First-principles data

Ga₂Al₂TeSeS₂ in #6; PBEsol+D3(BJ) (remark: doubtful: it includes the strain energy of another functional's geometry); mixing energy relative to GaAlTeS and GaAlSeS in the P3m1 structure: 3.021 meV atom⁻¹